Computed values

Formula & Space group & System & Theory & Remark & Highest power factor over relaxation time (300 K) [×10¹⁰ W/(m K² s)] & Highest power factor over relaxation time (600 K) [×10¹⁰ W/(m K² s)] & Highest power factor over relaxation time (900 K) [×10¹⁰ W/(m K² s)] \\
\hline
orthorhombic permanganate of potash & Pnma & electrons & r²SCAN + SOC & The electrons are so heavy that they may hop rather than move in bands, which the calculation assumes & 12 & 13 & 12 \\